Computed values

zinc-blende Si0.5Ge0.5 [F-43m], (110) facet, slab thickness 17.7 Å, H-passivated | LAK | electron affinity 3.28 eV